Calculated properties

second transition state in the aqueous cleavage of the Ge-O bond of Ge(OH)3-OGeH3 (a cluster model of GeO2) by acid hydrolysis with H3O⁺, 3 further explicit waters, etchant at 1 mol/L, associative path; at this point: Ge-O breaks and 2 H transfers by B3LYP-D4/C-PCM -> d(Ge–O) for the bond to the leaving group 2.104 angstrom, magnitude of the imaginary frequency ν‡ 512 cm-1
CH3C(C)CH on Ru(10-11) by rev-vdW-DF2 (remark: this method missed its lab check) -> reaction energy of formation from gaseous CH4 and gaseous H2 2.44 eV